Simulation summary

Within r2SCAN+rVV10, a free-standing (211) film of 5 cation layers cut from antipolar orthorhombic (Pbca) ZrO2 (indexed on a 10.1 × 5.3 × 5.1 Å cell, with 4 × (O replaced by 2 F) on each face per 91 Å² cell) (remark: not checked against measurements) is found to have a mean bond length of F bound to 1 cation (at the surface) of 1.91 Å, a mean Bader charge of F bound to 1 cation (at the surface) of -0.69 e, a mean bond length of F bound to 2 cations (at the surface) of 2.16 Å, a mean Bader charge of F bound to 2 cations (at the surface) of -0.76 e, a mean bond length of F bound to 3 cations (at the surface) of 2.31 Å and a mean Bader charge of F bound to 3 cations (at the surface) of -0.80 e.